At the GGA-PBEsol level, Ba3SrO8 (Fmmm) (remark: doubtful: the cell and its end members may not have kept one structure) shows an enthalpy of mixing ΔH_mix from the Immm end members SrO2 and BaO2 of 9.355 meV per atom. According to r²SCAN+D4, a neutral vacancy on the S sublattice (next to 2 Au) in LaAuS2 (No. 7) (supercell of 32 atoms) has a theoretical max. energy gap near EF of 2.209 eV and a theoretical HOMO-LUMO gap of 2.209 eV. According to MS1, SrRuIrGa2 (I-4m2) (remark: doubtful: it includes the strain energy of another functional's geometry) has an E_form of -0.36 eV/atom. At the HSE level, Mg2LaPt (Cmcm) shows a polycrystalline shear wave velocity of 2.120 km s⁻¹ and a Debye temperature from elastic constants of 245.9 K. At the r²SCAN level, a neutral vacancy on the Mn sublattice (site 1 of 2) in bixbyite Mn2O3 (No. 206) (O-rich case, periodic cell with 40 atoms) shows a defect formation energy of -1.49 eV. According to MS1, Zn2AlGa3Se4S4 (No. 16) has an electron effective mass of 0.22 m_0. At the HSE level, the (100) facet of SnHg3S4 (No. 121) (15.0 Å slab) shows a theoretical band-gap energy of 0.99 eV. At the GGA-PBEsol level, a neutral vacancy on the As sublattice (next to 3 Al and 1 In) in InAl5As6 (No. 5) (supercell of 48 atoms) shows a total spin moment ms of the cell of 1 μB and a largest local magnetic moment (spin contribution) of 0.080 μB.